| compound | system | method | remark | result |
|---|---|---|---|---|
| amorphous InGaZnO4 of low density (4.75 g/cm³) | O atom (bonded to 2 Ga and 1 Zn at 1.87 to 1.99 Å), defect-free, quenched sample 7 | HSE06 on r2SCAN geometries | such values missed their lab check; a learned potential made the glass | ¹⁷O C_Q 4.90 MHz |
| a-SiO₂ slab with 4.1 surface OH per nm² | reaction O-[C3H9Si]* + HfCp(OMe)3 → O-Hf(C5H5)(OMe)2* + [C3H9Si]OMe (HfCp(OMe)3 = (cyclopentadienyl)trimethoxohafnium) at a full inhibitor layer of (dimethylamino)trimethylsilane (bound by SiMe3(NMe2) + H* → SiC3H9* + C2H7N; 2.8 per nm²), less one molecule per cell,, at a gas pressure of 10 Pa, in a 1.45 nm² simulation cell | transition-state theory on ωB97M-V//r2SCAN+rVV10 | not checked against measurements; an unconfirmed saddle; one patch of a glass that a learned potential made; the slab has a lower form; with estimated vibrations | base-10 logarithm of the unimolecular rate constant from the adsorbed state in s⁻¹ at 250 °C -5.5 |